First-principles data

crystal; space group; case; functional; remark; result
SrCa3Rh; P-1; (001) surface, 14.1 Å film; r2SCAN; -; "average nearest-neighbour interatomic distance 2.799 Å; slab thickness between the outermost nuclei 13.59 Å; shortest interatomic distance 2.629 Å"
rhombohedral Sc2IrNi3 intermetallic; R-3m; -; r2SCAN; -; E_form -0.64 eV/atom
IrCo2; P-6m2; (11-20) surface, 5.2 Å film; PBEsol; not the ground state; "average nearest-neighbour interatomic distance 2.394 Å; slab thickness between the outermost nuclei 3.748 Å; shortest interatomic distance 2.307 Å"
triclinic NaBH3; P-1; -; HSE06; -; "cell parameter a 4.460 Å; unit-cell parameter b 4.826 Å; c-axis length 5.538 Å"
tetragonal lanthanum gold germanide (LaAu2Ge2); I4/mmm; copper incorporated on the gold sublattice, site fraction 1/10; r2SCAN+rVV10; -; energy of substitution 0.10 eV
Mg4As3; I-43d; neutral Mg vacancy, 56-atom cell, Mg-rich; PBEsol; -; ΔE_f 2.15 eV
monoclinic Sr2CaPt8Pd intermetallic; C2/m; -; PBEsol; -; density of states within about 0.4 eV of the Fermi energy 0.609 states/eV per atom
monoclinic BiSc4Te2Se; P2/m; iodine incorporated on the selenium sublattice, site fraction 1/4; PBEsol; -; "cell parameter a 7.073 Å; unit-cell parameter b 4.080 Å; c-axis length 7.098 Å; average distance from the impurity site to the 6 nearest atoms 3.073 Å; relative change in volume per atom 1.881 %"
orthorhombic Ba4TeSeH4; Cmmm; -; LDA; doubtful: it includes the strain energy of another functional's geometry; E_form -1.13 eV/atom
rhombohedral KIBr2; R-3m; (11-20) surface plane, 7.9 Å thick layer; N12; -; E_vac − E_VBM 5.43 eV
orthorhombic MgB2C2; Pnnm; (001) surface plane, 8.3 Å thick layer; PBEsol+D3(BJ); -; electron affinity 3.68 eV
monoclinic cadmium zinc sulfide (Cd2Zn3S5); C2; (100) surface plane, 13.2 Å thick layer; HSE06; -; electron affinity 4.13 eV